Simulation summary

Task: estimate the r²SCAN result for Bi2 Ca1 Mn2 (P2$_{1}$/m).
Answer: mean on site force constant (Ca) 52 N/m, mean on site force constant (Mn) 63 N/m and mean on site force constant (Bi) 89 N/m

Q: What does r2SCAN+U give for MgCoGaO4 (P4122)?
A: The mean on site force constant (Mg) is 221 N/m, the mean on site force constant (Co) is 500 N/m, the mean on site force constant (Ga) is 331 N/m and the mean on site force constant (O) is 272 N/m.

Task: estimate the r2SCAN+rVV10 result for Cr1 Cu2 Te4 (I$\bar{4}$2m).
Answer: mean on site force constant (Cu) 97 N/m, mean on site force constant (Cr) 183 N/m and mean on site force constant (Te) 98 N/m

Q: What does r²SCAN give for Al4 Gd4 O11 (Pm)?
A: The mean on site force constant (Gd) is 206 N/m, the mean on site force constant (Al) is 301 N/m and the mean on site force constant (O) is 215 N/m.

Task: estimate the r²SCAN result for Bi12SnO20 (I23).
Answer: mean on site force constant (Bi) 217 N/m, mean on site force constant (Sn) 450 N/m and mean on site force constant (O) 149 N/m

Q: What does r2SCAN+rVV10 give for HgCdSeS (R3m)?
A: The mean on site force constant (Hg) is 74 N/m, the mean on site force constant (Cd) is 86 N/m, the mean on site force constant (Se) is 118 N/m and the mean on site force constant (S) is 116 N/m.

Task: estimate the r2SCAN+rVV10 result for K1 O1 Tl1 (C2/m).
Answer: mean on site force constant (K) 45 N/m, mean on site force constant (Tl) 101 N/m and mean on site force constant (O) 85 N/m

Q: What does r²SCAN give for Fe1 Nb1 Sb1 (F$\bar{4}$3m)?
A: The mean on site force constant (Nb) is 220 N/m, the mean on site force constant (Fe) is 227 N/m and the mean on site force constant (Sb) is 227 N/m.

Q: What does r²SCAN give for scheelite-type CaZnF$_{4}$?
A: The mean on site force constant (Ca) is 146 N/m, the mean on site force constant (Zn) is 194 N/m and the mean on site force constant (F) is 107 N/m.

Task: estimate the r²SCAN result for Ba1 Cu2 F7 (C2/c).
Answer: mean on site force constant (Ba) 76 N/m, mean on site force constant (Cu) 296 N/m and mean on site force constant (F) 101 N/m

Task: estimate the r²SCAN result for Sr3Ce2PaN6 (C2/m).
Answer: mean on site force constant (Sr) 102 N/m, mean on site force constant (Ce) 185 N/m, mean on site force constant (Pa) 323 N/m and mean on site force constant (N) 88 N/m

Q: What does r²SCAN give for Ca1 O6 Ta2 (C2/m)?
A: The mean on site force constant (Ca) is 107 N/m, the mean on site force constant (Ta) is 635 N/m and the mean on site force constant (O) is 251 N/m.

Task: estimate the r²SCAN result for Cu2 Mg7 O9 (P$\bar{1}$).
Answer: mean on site force constant (Cu) 186 N/m, mean on site force constant (Mg) 186 N/m and mean on site force constant (O) 188 N/m

Task: estimate the r2SCAN+U+rVV10 result for CdI2-type NiO$_{2}$.
Answer: mean on site force constant (Ni) 611 N/m and mean on site force constant (O) 285 N/m

Q: What does r²SCAN give for Ag1 O6 Se2 Sr1 (C2/c)?
A: The mean on site force constant (Ag) is 200 N/m, the mean on site force constant (Sr) is 90 N/m, the mean on site force constant (Se) is 547 N/m and the mean on site force constant (O) is 215 N/m.

Task: estimate the r²SCAN result for Al1 N1 Ti2 (P6$_{3}$/mmc).
Answer: mean on site force constant (Ti) 250 N/m, mean on site force constant (Al) 110 N/m and mean on site force constant (N) 262 N/m